[LAK ΔSCF on r²SCAN geometries] amorphous InGaZnO₄ with a low mass density of 5.24 g cm⁻³, Ga atom (neighbours O at 1.81, 1.83 and 1.85 Å; H at 1.64 Å; nearest metal Zn at 2.74 Å; 1.64 Å from the defect) at an O vacancy holding one H (charge -1; as H on metal; the missing O was bonded to 2 Ga and 1 Zn; nearest metals Ga at 1.8 Å, Ga at 1.9 Å, Zn at 2.4 Å, Zn at 3.1 Å and Zn at 3.3 Å) (remark: not checked against measurements; a learned potential made the glass; metals trap two of the electrons, and in HSE06 such forms are almost never as stable as charge +1; without the cell's charged background, about 0.2 eV higher per unit of positive charge): Ga 2p binding energy relative to the average for gallium in the defect-free film = 0.16 eV